DFT results

intermetallic EuTl3 in P6_3/mmc, #194
functional: DFT (r2SCAN)
energy of formation: -0.33 eV per atom

intermetallic Hf3Zn5(113) surface in Cmcm, #63
functional: DFT (r2SCAN)
surface energy: 1.87 J/m²